Within PET-OMat-S+D3(BJ) (machine-learned potential), Zr$_2$Sn$_3$S$_4$Se$_6$ [P3m1, trigonal] (remark: without LO-TO splitting) is found to have a highest zone-center phonon of 326 cm⁻¹.

Within PBEsol, SrRuP [P4/nmm, tetragonal] (-2.4% biaxial strain in the (001) plane, other dimensions held) (remark: without LO-TO splitting) is found to have a highest zone-center phonon of 383 cm⁻¹.

post-perovskite CaSnO$_3$ (-2% uniaxial strain along [100]) was studied in r2SCAN (remark: without LO-TO splitting), where its highest zone-center phonon equals 696 cm⁻¹.

Pb4SnS4Se [R-3m] was studied in PBEsol (remark: without LO-TO splitting), where its highest zone-center phonon equals 228 cm⁻¹.